Calculated properties

With RPA+ on r2SCAN's orbitals, we obtain for V migration by the interstitial mechanism in SiO2 (α-quartz, charge +2, unpaired electrons: 3) (remark: this method missed its lab check) a migration barrier along [0 0 1] of 0.43 eV.